scheelite-type LiBiF4, temperature: 300
functional: r²SCAN
lattice thermal conductivity in its best direction at 300 K by the Boltzmann equation in r2SCAN: 2.33 W/(m K)
mean lattice thermal conductivity with one isotope of each element at 300 K by the Boltzmann equation in r2SCAN: 2.10 W/(m K)
share of the heat-carrying phonons' scattering that is by four-phonon collisions at 300 K by the Boltzmann equation in r2SCAN: 13 %
free path beyond which half of the heat is carried at 300 K by the Boltzmann equation in r2SCAN: 21.9 nm